DFT results

DFT-r2SCAN gives Hf8C5N3 (space group R-3m, No. 166) a calculated band gap with spin-orbit coupling of 0.00 eV. DFT-r2SCAN predicts that Ta2WMo6 (space group C2/m) has a calculated band gap with spin-orbit coupling of 0.00 eV. DFT-r2SCAN gives CeNiSn (space group P63/mmc, No. 194) a calculated band gap with spin-orbit coupling of 0.00 eV. DFT-r2SCAN predicts that WPt4Cu3 (space group I4/mmm, No. 139) has a calculated band gap with spin-orbit coupling of 0.00 eV.